[r2SCAN] HfMnRhFe in P4₂22, tetragonal (remark: doubtful: it includes the strain energy of another functional's geometry): ΔHf = -0.31 eV atom⁻¹
[rVV10] C₁₀H₁₂O₈ in P1̄, triclinic, at p = 3 GPa: lowest optical phonon frequency at Γ (imaginary shown as negative) = 67.99 cm^-1
[PBEsol] RhSi₂ in Fm3̄m, cubic: ΔHf = -0.57 eV atom⁻¹
[r2SCAN] Pb₂CuReO₆ in Fm3̄m, cubic: N(E) within ~0.2 eV of EF = 0.511 states/eV per atom, near-EF spin polarization = -18.36 %, largest single-site spin moment (m_max) = 0.330 μB
[PBEsol] Sc₄ZrN₅ in I4/m, tetragonal, lattice fixed to that of Y₄ZrN₅: calculated band gap Eg = 0.00 eV
[PBEsol] Re₄Fe₂PtNi₃ in P4mm, tetragonal: cell length a = 3.068 Å, unit-cell parameter c = 13.40 Å, ρ = 16.16 g cm⁻³, average distance from each atom to its closest neighbor = 2.536 Å
[PBE0] NiCO5 in P1, spins parallel: largest single-site spin moment (m_max) = 1.619 μB
[SevenNet-l3i5 (machine-learned potential)] Rh5Ge in C2/m: cell volume per atom = 14.4 A^3/atom
[PBEsol] chromium aluminium carbide in R3m, rhombohedral: ΔHf = -0.22 eV atom⁻¹
[r2SCAN] Hf₂ZrTiSi₄ in Pm, monoclinic: cell length a = 5.200 Å, unit-cell parameter b = 3.742 Å, unit-cell parameter c = 6.822 Å, ρ = 7.612 g cm⁻³, average distance from each atom to its closest neighbor = 2.556 Å, β (conventional cell) = 90.56 °
[optB88-vdW] HfRh₄Ag₂Si in P4/mmm, tetragonal: cell volume per atom = 15.3 A^3/atom
[PET-MAD-S 1.6 (machine-learned potential)] BaAg₂As₂ in I4/mmm, tetragonal, uniaxial strain ∥ [001]: -0.8%: E_strain = 0.299 meV per atom, axial stress under uniaxial loading (tensile positive) = -0.486 GPa